Calculated properties

SiC in R-3m, (11-20) slab, 6.2 Å thin film
functional: PET-OMat-S (machine-learned potential)
surface energy γ: 2.49 J/m2
experiment: SiC (hexagonal, P63mc): mean surface energy 3 J/m²

FeNi2 in Pmmm, (110) slab, 8.1 Å thin film
functional: MACE-MPA-0 (machine-learned potential)
surface energy γ: 2.23 J/m2

BeZn2S2Se in Imm2, (010) slab, 5.6 Å thin film
functional: revPBE+D3(BJ)
remark: doubtful: it includes the strain energy of another functional's geometry
surface energy γ: 0.86 J/m2

GeSn2N4 in P21/m, (010) surface, 5.0 Å film
functional: PBEsol
surface energy γ: 1.76 J/m2

V2N in I41/amd, (110) slab, 5.6 Å thin film
functional: PBE
remark: doubtful: it includes the strain energy of another functional's geometry
surface energy γ: 2.76 J/m2

MoCu2Al in P4/mmm, (110) surface, 3.9 Å film
functional: LDA
remark: doubtful: it includes the strain energy of another functional's geometry
surface energy γ: 1.92 J/m2

LiAlS2 in P3m1, (11-20) slab, 7.5 Å thin film
functional: PET-MAD-S 1.6 (machine-learned potential)
surface energy γ: 0.35 J/m2

AgInSe2 in P3m1, (11-20) slab, 8.6 Å thin film
functional: PBEsol
surface energy γ: 0.18 J/m2

HgZn4Se4Te in Imm2, (100) slab, 4.2 Å thin film
functional: PBE
surface energy γ: 0.18 J/m2

CdHgS2 in Pca21, (100) surface, 3.6 Å film
functional: r2SCAN
surface energy γ: 0.26 J/m2

Na2LiSbO4 in P-6m2, (11-20) slab, 3.6 Å thin film
functional: PBEsol
surface energy γ: 0.25 J/m2

Ti in P6/mmm, (0001) surface, 6.5 Å film
functional: MEAM (force field)
surface energy γ: 1.87 J/m2
experiment: Ti (P63/mmc): mean surface energy 1.7 J/m²

ε-Ti2N in P42/mnm, (100) surface, 5.0 Å film
functional: PBE
surface energy γ: 2.62 J/m2

ordered AlP0.75As0.25 in Cm, (010) slab, 5.9 Å thin film
functional: PET-OMat-S (machine-learned potential)
surface energy γ: 0.87 J/m2

Hf2Zr3C2N3 in Immm, (010) surface, 6.8 Å film
functional: PBE
remark: doubtful: it includes the strain energy of another functional's geometry
surface energy γ: 1.55 J/m2

orthorhombic CaH2, (010) slab, 7.1 Å thin film
functional: LDA
remark: doubtful: it includes the strain energy of another functional's geometry
surface energy γ: 0.84 J/m2